First-principles data

According to HSE06 on r²SCAN geometries, an O atom (neighbours Ga at 1.88 Å (which has 5 O), In at 2.09 Å (4 O), In at 2.11 Å (6 O); 3.06 Å from the defect) at an O vacancy (charge +1; the missing O was bonded to 3 In and 1 Zn; nearest metals In at 2.2 Å, In at 2.3 Å, Zn at 2.6 Å, In at 2.6 Å and Ga at 3.3 Å) in amorphous 4:1:1 indium-gallium-zinc oxide (remark: not checked against measurements; a learned potential made the glass; it may ionize in a larger cell; this form is never the stable one in HSE06) has an A_iso(¹⁷O) of -54.4 MHz, a smallest-magnitude principal value of the ¹⁷O hyperfine tensor of -46.8 MHz, an intermediate-magnitude ¹⁷O A-tensor principal component of -47.2 MHz and a largest-magnitude principal value of the ¹⁷O hyperfine tensor of -69.1 MHz.